DFT results

Q: What does CCSD(T)//ωB97X-D3(BJ) give for the gas-phase dissociative ionization e⁻ + SiH2(nPr) → SiH(nPr)⁺ + H + 2 e⁻ (remark: not checked against measurements)?
A: The thermochemical threshold energy at 0 K is 10.81 eV.

Q: What does r²SCAN-D4//ωB97X-D3(BJ) give for the gas-phase ion-pair formation e⁻ + SnMe2(OMe) → SnMe2⁺ + OCH3⁻ + e⁻ (remark: not checked against measurements)?
A: The thermochemical threshold energy at 0 K is 8.42 eV.

Task: estimate the ωB97M-V//ωB97X-D3(BJ) result for the gas-phase dissociative ionization e⁻ + HfCl2(NEtMe) → HfCl(NEtMe)⁺ (rearranged) + Cl + 2 e⁻ (remark: not checked against measurements).
Answer: thermochemical threshold energy at 0 K 11.38 eV

Task: estimate the ωB97M-V//ωB97X-D3(BJ) result for the gas-phase dissociative electron attachment e⁻ + SiMe3(dmae) → SiMe3 + dmae⁻ (dmae: 2-dimethylaminoethoxo) (remark: not checked against measurements).
Answer: thermochemical threshold energy at 0 K 3.37 eV

Task: estimate the PBE0-D3(BJ)//ωB97X-D3(BJ) result for O⁺ fragment ion production via e⁻ + PO(OH) → P(OH) + O⁺ + 2e⁻ in the gas phase (remark: not checked against measurements).
Answer: thermochemical threshold energy at 0 K 20.67 eV

Q: What does PBE0-D3(BJ)//ωB97X-D3(BJ) give for the gas-phase dissociative electron attachment e⁻ + TiCl(NMe2)2 → TiCl(NMe2) + NMe2⁻ (remark: not checked against measurements)?
A: The thermochemical threshold energy at 0 K is 3.02 eV.

Q: What does PBE0-D3(BJ)//ωB97X-D3(BJ) give for H⁺ fragment ion production via e⁻ + RhHCl → RhCl + H⁺ + 2e⁻ in the gas phase (remark: not checked against measurements)?
A: The thermochemical threshold energy at 0 K is 16.09 eV.

Q: What does B2GP-PLYP-D3(BJ)//ωB97X-D3(BJ) give for Ga(NH₂)₂⁻ formation through loss of neutral NH₂ in DEA to gaseous Ga(NH₂)₃ (remark: not checked against measurements)?
A: The thermochemical threshold energy at 0 K is 2.40 eV.